First-principles data

[DFT-HSE06] MoHfGe (Pnma), uniaxial strain ε = +0.5% along [010]: calculated band gap = 0.00 eV
[evGW@r2SCAN] Hg2Mg2Se3Te (P3m1), (0001) in-plane biaxial strain of +2%: calculated band gap = 0.78 eV
[M06] PtNiGeO6 (Cm): calculated band gap = 3.08 eV
[DFT-HSE06] MnEuSbF (Pmmn), under 1.5 GPa pressure: calculated band gap = 1.17 eV
[HLE17] AlSc2N3 (Immm): calculated band gap = 0.93 eV
[r2SCAN0] SnGeO4 (I-4m2), (001) in-plane biaxial strain of -1%: calculated band gap = 4.36 eV
[DFT-HSE06] PbYGe (Pm): calculated band gap = 0.00 eV
[DFT-HSE06] Al4PAs2Sb (P-42m), +1.2% uniaxial strain along [110]: calculated band gap = 1.22 eV
[DFT-PBEsol] ScSnIO6 (P312), -1.2% biaxial strain in the (0001) plane: calculated band gap = 0.91 eV
[evGW0@r2SCAN] HgCd2STe2 (Imm2): calculated band gap = 0.82 eV
[HISS] Al4Ga2ZnY (P4/mmm): calculated band gap = 0.00 eV
[DFT-HSE06] Co2TaTiSi2 (Amm2): calculated band gap = 0.00 eV
[DFT-r2SCAN] Lu2LaNO2 (P-3m1): calculated band gap = 0.00 eV
[DFT-r2SCAN] BiMoN3 (Cmcm), on the lattice of YMoN3: calculated band gap = 0.45 eV
[HLE16] AlGaN2 (R3m), uniaxial strain ε = -0.5% along [11-20]: calculated band gap = 3.45 eV
[DFT-HSE06] CoTi2S3 (P6_322) (remark: not the ground state): calculated band gap = 0.00 eV
[DFT-HSE06] ZnRh2Sc3 (P4/mmm): calculated band gap = 0.00 eV
[DFT (LDA)] CdLiCsF6 (P312): calculated band gap = 0.00 eV
[vdW-DF2] Al2CuMo5 (P-4m2): calculated band gap = 0.00 eV
[DFT-r2SCAN] InLaCa2O (P4/mmm): calculated band gap = 0.00 eV
[DFT-PBEsol] In2CO (I-42d): calculated band gap = 0.00 eV
[evGW0@r2SCAN] CsBiIn2Br6 (R3): calculated band gap = 4.20 eV
[AM05] CsBr3 (cesium tribromide) (R-3m): calculated band gap = 2.01 eV
[DFT-r2SCAN] NiYGe (P6_3/mmc), constrained to the YNiSi lattice: calculated band gap = 0.00 eV